First-principles data

CoGaNi2 (space group No. 123), -3% isotropic strain within the (001) plane / DFT-PBEsol / DOS within ~0.2 eV of E_F 1.069 states/eV per atom / average electron speed at the Fermi level 2.203 10⁵ m/s / spin polarization around the Fermi energy -48.72 % / largest on-site spin moment 1.059 Bohr magnetons / strain energy 16.04 meV per atom / average in-plane normal stress (+ tensile, − compressive) -8.384 GPa
TaZr5 (space group No. 189) / r2SCAN-L / DOS within ~0.2 eV of E_F 1.322 states/eV per atom
D03 AlCu3 / hybrid DFT (HSE06) / DOS within ~0.2 eV of E_F 0.211 states/eV per atom / average electron speed at the Fermi level 14.95 10⁵ m/s
Si2Sr3Zn4 (space group No. 12), +1.5% isotropic strain within the (001) plane / DFT (LDA) / DOS within ~0.2 eV of E_F 0.412 states/eV per atom / strain energy 3.924 meV per atom / average in-plane normal stress (+ tensile, − compressive) 1.780 GPa
MnCoZn2 (space group I4/mmm) / hybrid DFT (HSE06) / DOS within ~0.2 eV of E_F 0.227 states/eV per atom / spin polarization around the Fermi energy 6.99 % / largest on-site spin moment 3.937 Bohr magnetons
InNi2U2 (space group No. 127), +2.4% (001) biaxial strain, out-of-plane dimension fixed / DFT-PBEsol / DOS within ~0.2 eV of E_F 2.620 states/eV per atom / spin polarization around the Fermi energy 68.55 % / largest on-site spin moment 1.144 Bohr magnetons
S2Ta, 2D form, +1.2% in-plane uniaxial strain perpendicular to the shortest lattice vector / DFT (r2SCAN) / DOS within ~0.2 eV of E_F 0.776 states/eV per atom / strain energy 1.592 meV per atom / in-plane uniaxial stress (+ tensile, − compressive) 1.348 N/m
Co2La6Ni (space group No. 162) / HISS / DOS within ~0.2 eV of E_F 0.663 states/eV per atom
D03 Fe3Si / hybrid DFT (HSE06) / DOS within ~0.2 eV of E_F 0.654 states/eV per atom / spin polarization around the Fermi energy -65.24 % / elastic stiffness c11 -124.2 GPa / elastic stiffness c12 347.0 GPa / elastic stiffness c44 -206.3 GPa / largest on-site spin moment 2.890 Bohr magnetons; vs expt.: C11 = 232 GPa (single crystal, 293 K, ultrasonic), C12 = 156 GPa (single crystal, 293 K, ultrasonic), C44 = 135 GPa (single crystal, 293 K, ultrasonic), ordered moment = 2.2 μB (D0_3 (AlFe3 type), for Fe, 0 K, C site)
NbSn4Ta (space group No. 97), +1.5% isotropic strain within the (110) plane / r2SCAN+SOC / DOS within ~0.2 eV of E_F 0.569 states/eV per atom
RuSeTeTi6 (space group No. 174), cell parameters taken from Zr6RuTeSe / DFT (LDA) / DOS within ~0.2 eV of E_F 1.302 states/eV per atom
S2SbSnY4 (space group No. 10) / DFT (r2SCAN) / DOS within ~0.2 eV of E_F 0.289 states/eV per atom
BaO3Tl (space group No. 221) / r2SCAN-L / DOS within ~0.2 eV of E_F 0.463 states/eV per atom
Mg3TiZr2 (space group No. 123) / DFT-PBEsol / DOS within ~0.2 eV of E_F 0.700 states/eV per atom / polycrystalline shear modulus in the Voigt-Reuss-Hill approximation 29.79 GPa / Young's modulus (Voigt–Reuss–Hill average) 78.88 GPa / elastic stiffness c11 87.17 GPa / elastic stiffness c12 67.49 GPa / elastic stiffness c13 70.32 GPa
Cl6NbRb2 (space group No. 225), cell parameters taken from Rb2NbBr6 / DFT (LDA) / DOS within ~0.2 eV of E_F 1.344 states/eV per atom
MoPt5 (space group P-62m) / DFT (r2SCAN) / DOS within ~0.2 eV of E_F 1.143 states/eV per atom
CoRhAl4 (space group Cmmm) / DFT-PBEsol / DOS within ~0.2 eV of E_F 0.406 states/eV per atom
HfMoPdTi (space group No. 99), +3.6% (001) biaxial strain, out-of-plane dimension fixed / GAM / DOS within ~0.2 eV of E_F 0.826 states/eV per atom / average electron speed at the Fermi level 3.413 10⁵ m/s / strain energy 43.06 meV per atom / average in-plane normal stress (+ tensile, − compressive) 11.03 GPa
Co3Fe2NiPt2 (space group No. 38) / DFT-PBEsol / DOS within ~0.2 eV of E_F 0.947 states/eV per atom / spin polarization around the Fermi energy -60.41 % / largest on-site spin moment 2.697 Bohr magnetons
AuCaGa6 (space group No. 123), pressure: 20 GPa / DFT (LDA) / DOS within ~0.2 eV of E_F 0.149 states/eV per atom
Au6MgPt (space group No. 139) / DFT (r2SCAN) / DOS within ~0.2 eV of E_F 0.293 states/eV per atom / polycrystalline shear modulus in the Voigt-Reuss-Hill approximation 24.38 GPa / Young's modulus (Voigt–Reuss–Hill average) 69.37 GPa / elastic stiffness c11 178.7 GPa / elastic stiffness c12 133.8 GPa / elastic stiffness c13 138.9 GPa
BBaNPd (space group No. 129), cell parameters taken from CaPdBN / DFT (LDA) / DOS within ~0.2 eV of E_F 0.180 states/eV per atom
Pb3Sn (space group No. 59) / OFR2 / DOS within ~0.2 eV of E_F 0.239 states/eV per atom
AuCu2Ni3 (space group No. 191) / LDA+SOC / DOS within ~0.2 eV of E_F 1.127 states/eV per atom / largest on-site spin moment 0.286 Bohr magnetons / maximum absolute site-resolved orbital moment m_orb 0.027 Bohr magnetons